DFT results

Pt6AuIn (P4/mmm); DFT-r2SCAN; closest Pt–Au contact distance: 2.82 Å; closest Pt–In contact distance: 2.82 Å; Pt–Pt nearest-neighbor distance: 2.82 Å
AlHfRh$_{2}$ (P4/mmm, no. 123); DFT-r2SCAN; closest Rh–Al contact distance: 2.68 Å; closest Rh–Hf contact distance: 2.75 Å
Sc$_{3}$P$_{2}$Se (P-3m1, no. 164); DFT-r2SCAN; closest Sc–P contact distance: 2.59 Å; closest Sc–Se contact distance: 2.80 Å
Ir$_{2}$Rh$_{2}$Fe (Immm, no. 71); DFT-r2SCAN; Ir–Ir nearest-neighbor distance: 2.62 Å; closest Fe–Ir contact distance: 2.65 Å; Rh–Rh nearest-neighbor distance: 2.68 Å
Ga$_{4}$MgSr$_{5}$ (P4/mmm, no. 123); DFT-r2SCAN; closest Sr–Ga contact distance: 3.32 Å; closest Sr–Mg contact distance: 3.66 Å
Li$_{3}$VSiO$_{7}$C (P2$_{1}$/m, no. 11); r²SCAN+U; closest C–O contact distance: 1.27 Å; closest Si–O contact distance: 1.62 Å; closest Li–O contact distance: 1.91 Å; closest V–O contact distance: 1.95 Å
Pb2FePaO8 (Cmmm); DFT-r2SCAN; closest Fe–O contact distance: 2.04 Å; closest Pb–O contact distance: 2.16 Å; closest Pa–O contact distance: 2.17 Å
C$_{9}$H$_{15}$NO$_{7}$ (Cc, no. 9); r²SCAN+rVV10; closest H–O contact distance: 1.00 Å; closest H–N contact distance: 1.03 Å; closest C–H contact distance: 1.09 Å; closest C–O contact distance: 1.23 Å